Computed values

* Zr₂TaNb [Immm]: r2SCAN+rVV10 calculated Eg 0.00 eV
* alpha-dirhodium trioxide: evGW0 calculated Eg 1.76 eV; vs experimental value: band gap = 1.4 eV (I)